We ran HSE06 on a neutral O monovacancy (site 5 of 6) in ZrHf₃O₈ [Amm2, #38] (24-atom supercell) and found that its calculated max. energy gap near E_F is 3.431 eV and its calculated occupied-unoccupied gap is 2.251 eV.
When Hf5S3Se7 [P3m1] is calculated with PBE0-1/3, the calculated max. energy gap near E_F is 2.286 eV and the calculated occupied-unoccupied gap is 2.286 eV.
We ran optB86b-vdW on Bi substituting for Te (next to 3 Pb and 3 Sn) in MgPb3Sn2Te6 [P-1] (1 in 18) and found that its calculated max. energy gap near E_F is 0.419 eV and its calculated occupied-unoccupied gap is 0.000 eV.
We ran r²SCANh on P at the O position (site 2 of 3) in thortveitite-type scandium pyrogermanate (on 1 of 21 sublattice sites) and found that its calculated max. energy gap near E_F is 2.018 eV, its calculated occupied-unoccupied gap is 2.018 eV, its total magnetization of the cell is 1 Bohr magnetons and its maximum site-projected spin moment is 0.397 Bohr magnetons.
We ran HSE06 on a neutral W-on-Se antisite (site 1 of 4) in NbW2ReSe8 [Imm2] (24-atom cell) and found that its calculated max. energy gap near E_F is 0.661 eV.
We ran HSE06 on vanadium at the Cr position in K₂MgH₄Cr₂O₁₀ [P1̄, #2] (on 1 of 6 sublattice sites) and found that its calculated max. energy gap near E_F is 2.330 eV, its calculated occupied-unoccupied gap is 2.139 eV, its total magnetization of the cell is 1 Bohr magnetons and its maximum site-projected spin moment is 0.719 Bohr magnetons.
We ran HSE06@PBE on HfZr₃O₈ [Pmm2, #25] and found that its calculated max. energy gap near E_F is 6.186 eV and its calculated occupied-unoccupied gap is 6.186 eV.
When Ge at the B position in Al₂InBP₄ [Amm2, #38] (on 1 of 4 sublattice sites) is calculated with HSE06, the calculated max. energy gap near E_F is 0.652 eV and the calculated occupied-unoccupied gap is 0.000 eV.